First-principles data

At the LDA level, orthorhombic indium aluminum nitride InAlN₂ (space group Pna2₁, orthorhombic) shows a calculated minimum direct energy gap of 1.659 eV. In the lab, Al0.5In0.5N (alloy, wurtzite, P63mc) shows an optical gap of 2.56 eV (film, sputtered on sapphire, degenerate n-type 10^20-10^21 cm-3, Burstein-Moss shifted). At the PBE+U level, trigonal copper aluminum gallium selenide Cu₂AlGaSe₄ (space group P3̄m1, trigonal) shows a calculated minimum direct energy gap of 0.860 eV. According to GGA-PBE, tetragonal barium calcium lead oxide BaCa₂PbO (space group P4/mmm, tetragonal) (under biaxial strain of +1% in the (100) plane, other dimensions fixed) has a strain energy of 1.418 meV atom⁻¹ and a mean in-plane stress σ∥ (positive = tensile) of 0.939 GPa. According to MACE-MPA-0 (machine-learned potential), MgFe6Ga6 (space group P6/mmm) has a cell volume per atom of 14 A^3/atom. At the HSE06@PBE level, tetragonal aluminum niobate (space group P4̄m2, tetragonal) shows a calculated band gap Eg of 4.3 eV. According to HSE, tetragonal tin hafnium titanium oxide Sn₃HfTi₂O₉ (space group P4mm, tetragonal) has a calculated minimum direct energy gap of 3.127 eV. At the LDA level, fluorite-type CoSi2 (space group Fm-3m) shows a cell length a of 5.274 Å, a mass density of 5.212 g cm⁻³, an average nearest-neighbor distance ⟨dNN⟩ of 2.284 Å, a minimum first-shell distance around Co of 2.284 Å and a maximum first-shell bond length around cobalt of 2.284 Å. Experimentally, CoSi2 (Fm-3m) has a = 5.356 Å (CaF2 structure, 298 K) and a density of 4.94 g/cm³ (cubic, theoretical density). At the GGA-PBEsol level, monoclinic titanium iridium platinum silicide TiIr₂PtSi₄ (space group Pm, monoclinic) (ε = -3% along [010], all other strain components zero) shows an electronic density of states near the Fermi level (within about 0.2 eV) of 0.472 states/eV per atom, a strain energy of 12.74 meV atom⁻¹ and a uniaxial stress σ (positive in tension) of -9.228 GPa. At the PET-OMAD-S+D3(BJ) (machine-learned potential) level, Ba2HfPbO6 (space group P4/mmm) (+2.4% uniaxial strain along [001]) shows a strain energy of 6.013 meV atom⁻¹ and a uniaxial stress σ (positive in tension) of 5.256 GPa. According to revPBE, orthorhombic vanadium niobium oxide VNbO₄ (space group Cmmm, orthorhombic) has a calculated band gap Eg of 0.0 eV. At the PET-OMat-S (machine-learned potential) level, PtRu2Ni (space group P-6m2) shows a GH of 98.84 GPa, a VRH Young's modulus of 263.5 GPa, a single-crystal elastic constant C11 of 418.6 GPa, a single-crystal elastic constant C12 of 198.9 GPa, a single-crystal elastic constant C13 of 180.2 GPa and a single-crystal elastic constant C33 of 410.9 GPa. According to r²SCAN, Ba2BiTaO6 (space group R-3) (+0.8% biaxial strain in the (0001) plane) (remark: doubtful) has a hole effective mass (harmonic mean over directions) of 0.411 m₀. According to MACE-MPA-0 (machine-learned potential), tetragonal tantalum niobium nitride TaNbN (space group P4/nmm, tetragonal) has a cell volume per atom of 13 A^3/atom. According to r²SCAN, trigonal tantalum tin sulfide TaSn₂S₆ (space group P3̄m1, trigonal) has an electronic density of states near the Fermi level (within about 0.2 eV) of 0.231 states/eV per atom. According to GGA-PBE, hexagonal rhodium nickel boride Rh₃Ni₂B₄ (space group P6₃/mmc, hexagonal) has a cell volume per atom of 10 A^3/atom. According to MACE-MPA-0 (machine-learned potential), trigonal Ga₂SbAs (space group P3m1, trigonal) (remark: without LO-TO splitting) has a highest Γ-point phonon frequency of 228 cm^-1.